{"formula": "tetragonal Cu₅SbY", "sg": "P4/mmm, no. 123", "case": "constrained to the YPd₅Sb lattice", "xc": "sX-LDA", "calculated energy band gap [eV]": 0.00}
{"formula": "tetragonal CuOTeY", "sg": "P4/nmm, no. 129", "xc": "r2SCAN", "calculated energy band gap [eV]": 1.64}
{"formula": "Sr4NiPtCu2P4", "sg": "Imm2", "case": "-1% biaxial strain in the (001) plane", "xc": "r²SCAN+SOC", "calculated energy band gap [eV]": 0.00}
{"formula": "Y2Sc3In2N7", "sg": "R3m", "case": "-4.5% biaxial strain in the (0001) plane, other dimensions held", "xc": "DD-PBE0", "calculated energy band gap [eV]": 1.09}
{"formula": "GeSi7", "sg": "Cmm2", "xc": "HSE06", "calculated energy band gap [eV]": 0.76}
{"formula": "Al₂O₄Zn spinel", "case": "(110) biaxial strain, ε = -3%", "xc": "SCAN0", "calculated energy band gap [eV]": 7.21}
{"formula": "monoclinic AsBr₃Cd₃", "sg": "Pm, no. 6", "xc": "DD-RSH-CAM", "calculated energy band gap [eV]": 2.32}
{"formula": "rhombohedral La₆MoO₁₂", "sg": "R-3, no. 148", "case": "at a pressure of 2 GPa", "xc": "HSE06", "calculated energy band gap [eV]": 3.71}
{"formula": "tetragonal ordered BeS₀.₅Se₀.₅", "sg": "P-4m2, no. 115", "case": "uniaxially strained by -1.6% along [110]", "xc": "HSE06", "calculated energy band gap [eV]": 3.31}
{"formula": "scheelite-type BaO₄W", "sg": "I4₁/a, no. 88", "case": "under biaxial strain of -3% in the (001) plane, other dimensions fixed", "xc": "GW (G₀W₀@HSE06)", "calculated energy band gap [eV]": 7.51}
{"formula": "orthorhombic Al₂WZn", "sg": "Fmmm, no. 69", "xc": "HSE06", "calculated energy band gap [eV]": 0.00}
{"formula": "orthorhombic NiGe", "sg": "Pnma", "case": "-2% biaxial strain in the (001) plane", "xc": "HSE06", "calculated energy band gap [eV]": 0.00}